[r2SCAN meta-GGA] Pd₂AuSn₄ (C2/m): interband ε2 at 0.5 eV = 67, interband ε2 at 0.75 eV = 47, interband ε2 at 1 eV = 38, interband ε2 at 1.25 eV = 35, interband ε2 at 1.5 eV = 32, interband ε2 at 2 eV = 24